Computed values

At the ωB97M-V/C-PCM//B3LYP-D4 level, Si-O bond breaking by HF(aq) in SiO2 modeled as a SiF3-OSi(OH)3 cluster (3 further explicit waters, etchant at 1 mol/L, associative path) (remark: this method missed its lab check) shows a Gibbs energy of the reactant complex relative to the separated reactants (25 °C) of 24.1 kJ/mol, a Gibbs energy of the first transition state relative to the separated reactants (Si-F forms and H transfer, 25 °C) of 33.9 kJ/mol, a Gibbs energy of the first intermediate relative to the separated reactants (adduct, 25 °C) of 2.7 kJ/mol, a Gibbs energy of the second transition state relative to the separated reactants (Si-O forms and H transfer, 25 °C) of 34.0 kJ/mol, a Gibbs energy of the second intermediate relative to the separated reactants (adduct, 25 °C) of 31.9 kJ/mol and a Gibbs energy of the third intermediate relative to the separated reactants (adduct, 25 °C) of 3.8 kJ/mol. At the CCSD(T)//ωB97X-D3(BJ) level, gaseous Hf(OH) (name: hydroxohafnium) (remark: not checked against measurements) shows a vertical ionization energy of 6.60 eV and an adiabatic ionization energy of 6.50 eV.